Simulation summary

| Crystal | Space group | Case | Theory | Remark | Q_eff (E_f + Em) for diffusion via Re vacancies, ∥ a, 300 °C [eV] |
|---|---|---|---|---|---|
| Al₆Re | Cmcm | 0.2 atomic percent excess rhenium | RPBE + dilute-defect thermodynamics | the same calculation in r2SCAN missed its lab check on diffusion in compounds; a lower path may exist; may not be converged with the cell's size | 6.58 |